Formula, System, Method, Shortest O–Rh bond length between adsorbate and surface [Å], Largest O-C bond length inside the adsorbate [Å], C–H bond distance in the adsorbate [Å], O–H bond distance in the adsorbate [Å]
HCOOH on Rh(111) in the presence of preadsorbed acac (1.9 ligands/nm²), "1.57 nm² cell, acac: acetylacetonate", rev-vdW-DF2, 2.23, 1.30, 1.11, 1.05